First-principles data

We ran transition-state theory on optB88-vdW//r2SCAN+rVV10 (no better than guessing on published processes) on the initial uptake of bis(ethylcyclopentadienyl)ruthenium after the inhibitor acetylacetone (enol) (100 Pa; a full layer wherever it stays) on bare Ru(0001) versus amorphous Ta2O5 with 4.7 OH per nm² (precursor at 10 Pa) (remark: r2SCAN+rVV10 missed its lab check on sticking probabilities; first steps on ideal surfaces, not a film's selectivity; one patch of a glass that a learned potential made; the slab has a lower form; this approach missed its lab check on selectivity; uptake on Ru(0001) is rough) and found that its log10 of the uptake selectivity for Ru(0001) over Ta$_2$O$_5$ (ratio of rates) at 150 °C is 11.7.